{"compound": "tetragonal HfSiAs", "space_group": "P4/nmm", "method": "Ziman's formula (on r2SCAN's electron-phonon coupling, with PBEsol's spin-orbit correction)", "rise of the phonon-limited resistivity with temperature at 300 K in r2SCAN, with any correction for spin-orbit coupling [% per K]": 0.376}
{"compound": "KSn", "space_group": "I41/acd", "method": "AMSET without the carriers' screening of phonons (r2SCAN's bands fitted to HSE06's, with spin-orbit coupling)", "share of polar phonons in the pure crystal's scattering of holes at 600 K [%]": 98, "ratio of the best axis's peak power factor with holes at 600 K by AMSET to the worst axis's at that doping": 2.4, "peak power factor with holes at 600 K by AMSET along the best axis [μW/(cm K²)]": 4.0, "conductivity with 10¹⁹ holes per cm³ at 600 K by AMSET [S/cm]": 10, "mobility with 10¹⁹ holes per cm³ at 600 K by AMSET [cm²/(V s)]": 6}
{"compound": "Fe13Rh3", "space_group": "P4/mmm", "system": "(001) surface", "method": "DFT (r2SCAN)", "surface energy [J/m2]": 2.6}
{"compound": "orthorhombic GaCdCuS₃(0 1 1) surface", "space_group": "C222₁", "method": "r2SCAN+rVV10", "ionization potential [eV]": 5.5}
{"compound": "trigonal Cu₂Pd₄Li₃", "space_group": "P3̄m1", "method": "DFT (r2SCAN)", "formation energy [eV/atom]": -0.3}
{"compound": "rhombohedral Ti₈O₁₃", "space_group": "R3̄", "method": "r2SCAN+rVV10", "shear modulus [GPa]": 83, "Young's modulus [GPa]": 217}
{"compound": "cubic MnV₆Ge", "space_group": "Pm3̄", "method": "Meep, on r2SCAN", "wire-grid extinction ratio at 248 nm [dB]": 28.8, "wire-grid transmittance at 248 nm [%]": 53}
{"compound": "hexagonal GaMgTm(112̄1) surface", "space_group": "P6̄2m", "method": "DFT (r2SCAN)", "surface energy [J/m2]": 1.2}
{"compound": "tetragonal Sn₂CuNiLa", "space_group": "P4/nmm", "method": "DFT (r2SCAN)", "volume [Å³/atom]": 21}
{"compound": "rhombohedral HgSbAs", "space_group": "R3m", "method": "DFT (r2SCAN)", "least plasma energy over polarisations [eV]": 2.09, "ratio of the second-greatest to the greatest of the three principal plasma energies": 0.83, "share of sunlight that a flat surface absorbs [%]": 56, "transmittance of daylight through a film 10 nm thick [%]": 22, "plasmonic quality −ε1/ε2 at 633 nm": 0.00, "reflectance at 633 nm [%]": 44}
{"compound": "zincblende Ge₀.₅Si₀.₅", "system": "temperature: 600, bands: hse06, doping: 19", "method": "r2SCAN's bands fitted to HSE06's (with spin-orbit coupling)", "band gap of the bands used, in HSE06 with spin-orbit coupling, negative for an overlap [eV]": 1.04}
{"compound": "Cd3TeO6", "space_group": "P21/c", "method": "DFT (r2SCAN)", "magnetic moment [μB/atom]": 0.0}
{"compound": "rhombohedral In₃Se", "space_group": "R3̄m", "method": "r2SCAN+rVV10", "magnetic moment [μB/atom]": 0.0}
{"compound": "Zr2CBi", "space_group": "P63/mmc", "method": "the Boltzmann equation for a metal (on r2SCAN's electron-phonon coupling, with PBEsol's spin-orbit correction)", "mean free path of electrons at 300 K in r2SCAN, with any correction for spin-orbit coupling [nm]": 5.8, "phonon-limited resistivity at 300 K [μΩ cm]": 23.27, "resistivity at 300 K of a square wire 8 nm wide in r2SCAN, with any correction for spin-orbit coupling [μΩ cm]": 26.2, "Drude lifetime of the electrons at 300 K in r2SCAN, with any correction for spin-orbit coupling [fs]": 7.6, "ratio of the highest to the lowest resistivity by direction in r2SCAN, with any correction for spin-orbit coupling": 3.37, "phonon-limited resistivity at 300 K along the best direction in r2SCAN, with any correction for spin-orbit coupling [μΩ cm]": 17.82}
{"compound": "AgCuZnSnTe4", "space_group": "I-4", "method": "DFT (r2SCAN)", "free path beyond which half of the heat is carried at 300 K by the Boltzmann equation in r2SCAN [nm]": 118.8, "share of the heat-carrying phonons' scattering that is by four-phonon collisions in r2SCAN at 300 K [%]": 19}
{"compound": "triclinic PbLiP₃O₉", "space_group": "P1̄", "method": "r2SCAN+rVV10", "formation energy [eV/atom]": -2.3}